First-principles data

| compound | case | method | remark | result |
|---|---|---|---|---|
| a free-standing (001) film of 2 cation layers cut from polar orthorhombic (Pca21) ZrO2 | polar axis c, with 2 H2O taken up on each face per 27 Å² cell | r²SCAN on r²SCAN+rVV10 geometries | not checked against measurements; it may have no barrier to the lower form; sensitive to the arrangement of H; only metastable | vacuum level at the polarization's positive face minus that at its negative face -0.26 eV |
| free-standing (111) slab of polar orthorhombic (Pca21) Hf0.5Zr0.5O2 with 10 cation layers | polar axis c, Hf and Zr in alternate planes, with 4 H2O taken up on each face and 1 × (H⁺ taken off on the positive face and H⁺ added on the negative face) per 45 Å² cell | r²SCAN+rVV10 | not checked against measurements; some molecules are loosely bound and turn easily; sensitive to the arrangement of H | vacuum level at the polarization's positive face minus that at its negative face 0.84 eV; change in ionisation energy from the bare film (from the bulk band edge, mean of both faces) -1.84 eV |
| free-standing (011) slab of polar orthorhombic (Pca21) HfO2 with 8 cation layers | polar axis c, with 3 × (O replaced by NH) on each face per 37 Å² cell | LDA on r²SCAN+rVV10 geometries | not checked against measurements; it may have no barrier to the lower form; sensitive to the arrangement of H; only metastable | vacuum level at the polarization's positive face minus that at its negative face -0.76 eV |